| Formula | Symmetry | System | Theory | Remark | Phonon frequency at the scattering resonance [THz] |
|---|---|---|---|---|---|
| 4H-SiC | P6<sub>3</sub>mc | C-site Mg, 4H polytype, quasi-cubic (k) C site, charge +4, Mg relaxed off the site, like an interstitial beside a vacancy | PBEsol (partly with r²SCAN force constants) + T-matrix | not checked against measurements; the defect's scattering is probably a little low; a weak resonance can come from the cell's size; from a small supercell, whose images affect the defect strongly; rough, as an atom is too loosely held to be harmonic | 0.38 |